Mg<sub>2</sub>La<sub>2</sub>Ag<sub>3</sub>AuAl<sub>2</sub> (space group C2) by DFT (r2SCAN) => lattice constant a 6.134 Å, cell parameter along the b axis 11.91 Å, lattice constant c 6.151 Å, ρ<sub>calc</sub> 6.659 g cm⁻³, mean distance to the closest neighbouring atom 2.813 Å, angle β between the conventional lattice vectors a and c 90.46 deg
zinc-blende Si<sub>0.5</sub>Ge<sub>0.5</sub>, +2% isotropic strain within the (110) plane by Tersoff (force field) => energy relative to the unstrained structure 9.720 meV atom⁻¹, mean in-plane normal stress in the tension-positive convention 3.545 GPa
Ba2CaZnO4 (space group Cmmm) by rigid-ion Morse (force field) => highest phonon frequency at q = 0 for the cell used in the calculation 519.5 1/cm
V<sub>3</sub>Zn (space group Pm-3n), using the V<sub>3</sub>Au cell parameters by DFT (PBEsol) (remark: without LO-TO splitting) => highest-frequency Γ mode without LO–TO splitting 231 1/cm
CoNiB<sub>2</sub> (space group Amm2), under 4 GPa by DFT (r2SCAN) => theoretical band gap E<sub>g</sub> 0.00 eV
CeCuOSe (space group P4/nmm) by hybrid DFT (HSE06) => volume per atom 17.9 Å^3/atom
ordered CdPbS<sub>0.5</sub>Se<sub>1.5</sub> (space group P3m1) by SevenNet-0 (machine-learned potential) => bulk modulus B<sub>0</sub> 33 GPa
ordered Rb<sub>0.5</sub>K<sub>0.5</sub>CaAs (space group P4mm) by hybrid DFT (HSE06) (remark: doubtful: it includes the strain energy of another functional's geometry) => formation energy -0.95 eV atom⁻¹